Calculated properties

Task: estimate the r2SCAN meta-GGA result for barium cadmium thorium oxide (BaCdThO$_{4}$) [#36].
Answer: density 7.68 g/cm³, energy above competing phases 140 meV/atom and cohesive energy 5.75 eV/atom

Q: What does r2SCAN+rVV10 give for strontium magnesium tin sulfide (SrMgSnS$_{4}$) [#40]?
A: The density is 3.37 g/cm³, the energy above competing phases is 34 meV/atom and the cohesive energy is 4.20 eV/atom.

Q: What does r2SCAN meta-GGA give for CaNiSn intermetallic [#62]?
A: The density is 5.79 g/cm³, the energy above competing phases is 4 meV/atom, the cohesive energy is 3.83 eV/atom and the states at Fermi level is 0.54 per eV per atom.

Task: estimate the DFT (PBE) result for SrAu$_{5}$ intermetallic [#191].
Answer: density 13.56 g/cm³, energy above competing phases -84 meV/atom, cohesive energy 3.27 eV/atom and states at Fermi level 0.35 per eV per atom